| Formula | Space group | Functional | Formation energy [eV per atom] |
|---|---|---|---|
| CuPdF6 | R-3, #148 | r2SCAN | -1.61 |
| RbMo3Se3 | P63/m, #176 | r2SCAN | -0.85 |
| K2LaRu2O7 | I4/mmm, #139 | r2SCAN | -1.94 |
| Cs2PoF6 | Cmcm | HSE06 | -2.59 |